Computed values

- Ag4Sc(110) in I4/m, slab thickness = 9.2 Å: r²SCAN average DOS within approximately ±0.2 eV of the Fermi level 0.554 states/eV per atom